{"compound": "YAlN2", "space_group": "P3m1", "method": "DFT (PBEsol)", "hole effective mass (harmonic mean over directions) [m₀]": 1.923, "G_VRH [GPa]": 42.27, "VRH Young's modulus [GPa]": 115.0, "elastic stiffness c11 [GPa]": 199.4, "elastic stiffness c12 [GPa]": 93.37, "elastic stiffness c13 [GPa]": 113.6}
{"compound": "LiBiSn2O6", "space_group": "R3", "method": "DFT-LDA", "hole effective mass (harmonic mean over directions) [m₀]": 1.686}
{"compound": "ordered HfSn0.5Si0.5O4", "space_group": "Pc", "system": "superlattice with a 2 + 2 repeat", "method": "DFT (PBE)", "hole effective mass (harmonic mean over directions) [m₀]": 2.082}
{"compound": "AlAs (aluminium arsenide)", "method": "DFT (PBE)", "hole effective mass (harmonic mean over directions) [m₀]": 0.226}
{"compound": "chalcopyrite ZnGeAs2", "space_group": "I-42d", "method": "r2SCAN meta-GGA", "hole effective mass (harmonic mean over directions) [m₀]": 0.091, "experimental value": "hole mass = 0.4 m_e (chalcopyrite)"}
{"compound": "zinc blende aluminium nitride", "method": "DFT (PBE)", "hole effective mass (harmonic mean over directions) [m₀]": 0.647}
{"compound": "MgSnO3 (magnesium metastannate)", "space_group": "R3m", "method": "DFT (PBEsol)", "hole effective mass (harmonic mean over directions) [m₀]": 2.304}
{"compound": "LaTeCl", "space_group": "Pnma", "method": "DFT (PBEsol)", "hole effective mass (harmonic mean over directions) [m₀]": 0.620}
{"compound": "ordered Al0.5Ga0.5P", "space_group": "P-4m2", "system": "superlattice with a 1 + 1 repeat", "method": "DFT (PBE)", "hole effective mass (harmonic mean over directions) [m₀]": 0.286}
{"compound": "RbNbO3 (rubidium niobate)", "space_group": "P4mm", "method": "DFT (PBEsol)", "remark": "doubtful", "hole effective mass (harmonic mean over directions) [m₀]": 1.603}
{"compound": "anatase hafnium(IV) oxide", "space_group": "I41/amd", "method": "DFT (PBEsol)", "remark": "doubtful", "hole effective mass (harmonic mean over directions) [m₀]": 1.070}
{"compound": "CaCl2-type calcium dibromide", "method": "DFT-LDA", "hole effective mass (harmonic mean over directions) [m₀]": 0.818}
{"compound": "ZrSnSSe3", "space_group": "P3m1", "system": "superlattice with a 2 + 2 repeat", "method": "PBE+D3(BJ)", "remark": "doubtful: the gap is so narrow that the bands may be inverted", "hole effective mass (harmonic mean over directions) [m₀]": 0.273}
{"compound": "ordered SnTe0.5S1.5", "space_group": "C2", "method": "DFT (PBEsol)", "remark": "doubtful", "hole effective mass (harmonic mean over directions) [m₀]": 0.477}
{"compound": "ScInGaAlO6", "space_group": "R3", "system": "superlattice with a 1 + 1 repeat", "method": "DFT (PBE)", "remark": "doubtful", "hole effective mass (harmonic mean over directions) [m₀]": 2.165}
{"compound": "cubic strontium titanium trioxide", "method": "DFT (PBEsol)", "remark": "doubtful", "hole effective mass (harmonic mean over directions) [m₀]": 1.140}
{"compound": "ordered PbHf0.5Zr0.5O3", "space_group": "P4mm", "system": "superlattice with a 1 + 1 repeat", "method": "DFT-LDA", "hole effective mass (harmonic mean over directions) [m₀]": 0.571}
{"compound": "ordered Mg0.5Cd0.5O", "space_group": "P-4m2", "method": "DFT (PBEsol)", "hole effective mass (harmonic mean over directions) [m₀]": 0.598, "G_VRH [GPa]": 28.63, "VRH Young's modulus [GPa]": 79.17, "elastic stiffness c11 [GPa]": 166.5, "elastic stiffness c12 [GPa]": 64.36, "elastic stiffness c13 [GPa]": 103.9}
{"compound": "ordered Mg0.25Zn0.25Cd0.5Se", "space_group": "Pm", "system": "superlattice with a 1 + 1 repeat", "method": "DFT (PBE)", "hole effective mass (harmonic mean over directions) [m₀]": 0.292}
{"compound": "ordered AlP0.5As0.25Sb0.25", "space_group": "Cm", "method": "DFT (PBEsol)", "hole effective mass (harmonic mean over directions) [m₀]": 0.254}
{"compound": "Zn2TeSe", "space_group": "P3m1", "method": "DFT-LDA", "hole effective mass (harmonic mean over directions) [m₀]": 0.208}
{"compound": "ordered Sn0.5Ge0.5Se0.5Te0.5", "space_group": "Pmc21", "method": "DFT (PBEsol)", "hole effective mass (harmonic mean over directions) [m₀]": 0.257}
{"compound": "ordered Ge0.5Sn0.5O2", "space_group": "P21/m", "method": "DFT (PBEsol)", "remark": "doubtful", "hole effective mass (harmonic mean over directions) [m₀]": 2.145}
{"compound": "Zn4TeSeS2", "space_group": "Pm", "system": "2 + 2 superlattice", "method": "GLLB-SC", "hole effective mass (harmonic mean over directions) [m₀]": 0.382}
{"compound": "Ti2PdPtGeSi", "space_group": "P-4m2", "system": "2 + 2 superlattice", "method": "DFT (PBE)", "hole effective mass (harmonic mean over directions) [m₀]": 0.798}
{"compound": "Ga2InN3", "space_group": "P3m1", "method": "DFT (PBE)", "remark": "doubtful: the gap is so narrow that the bands may be inverted", "hole effective mass (harmonic mean over directions) [m₀]": 0.145}
{"compound": "WSeS (tungsten sulfide selenide)", "space_group": "P-3m1", "system": "superlattice with a 2 + 2 repeat", "method": "PBE+D3(BJ)", "hole effective mass (harmonic mean over directions) [m₀]": 0.750, "highest Γ-point phonon frequency of the simulation cell [cm-1]": 420.9}
{"compound": "ordered Ba0.5Sr0.5Mg2Bi2", "space_group": "P-3m1", "system": "superlattice with a 1 + 1 repeat", "method": "DFT-LDA", "hole effective mass (harmonic mean over directions) [m₀]": 0.075}
{"compound": "ordered Cs0.5K0.5SnP", "space_group": "P3m1", "system": "superlattice with a 2 + 2 repeat", "method": "r2SCAN meta-GGA", "hole effective mass (harmonic mean over directions) [m₀]": 0.473}
{"compound": "Cs2Cd2Br3Cl3", "space_group": "R-3m", "system": "1 + 1 superlattice", "method": "DFT (PBEsol)", "hole effective mass (harmonic mean over directions) [m₀]": 0.541, "G_VRH [GPa]": 14.88, "VRH Young's modulus [GPa]": 38.73, "Hill-averaged Poisson ratio": 0.301, "polycrystalline longitudinal elastic wave velocity vl [km s⁻¹]": 3.395, "S-wave velocity of the polycrystalline material [km s⁻¹]": 1.811}
{"compound": "Al3PAs2", "space_group": "Imm2", "method": "DFT (PBEsol)", "hole effective mass (harmonic mean over directions) [m₀]": 0.271}
{"compound": "InI (indium monoiodide)", "space_group": "Cmcm", "method": "DFT (PBEsol)", "hole effective mass (harmonic mean over directions) [m₀]": 0.190}